Calculated properties

rev-vdW-DF2 gives adsorbed CHCHCHCCHO on Ir(111) a minimum adsorbate–surface C–Ir distance of 2.02 Å, a minimum adsorbate–surface O–Ir distance of 2.11 Å, a largest C-C bond length inside the adsorbate of 1.48 Å and a C-O bond length of the adsorbed species of 1.27 Å.
rev-vdW-DF2 predicts that CH2CHCH2 on the Al/Ir-terminated (110) surface of IrAl has a minimum adsorbate–surface C–Ir distance of 2.18 Å, a longest C-H bond length in the adsorbate of 1.10 Å and a largest C-C bond length inside the adsorbate of 1.49 Å.